First-principles data

Within GGA-PBEsol, the neutral cobalt vacancy (Vac$_{Co}$) in cubic Co1 V3 in #223 (Co-rich limit, 32-atom supercell) is found to have an E$_{f}$ of 3.9 eV. A neutral Te vacancy in Mo2S2SeTe in P3m1 (24-atom cell, from the pure elements) was studied in rSCAN (remark: doubtful: it includes the strain energy of another functional's geometry), where its E$_{f}$ equals 1.6 eV. Within GGA-PBE, neutral antisite copper on the selenium sublattice (Cu$_{Se}$) in stannite-type CuZn$_{2}$InSe$_{4}$ (32-atom simulation cell, with respect to the elemental phases) (remark: doubtful: it includes the strain energy of another functional's geometry) is found to have an E$_{f}$ of 3.6 eV. Within GGA-PBE, a neutral Ga vacancy (next to 1 Ga and 3 Se) in a sheet of Ga2TeSe (64-atom cell, from the pure elements) is found to have an E$_{f}$ of 2.4 eV.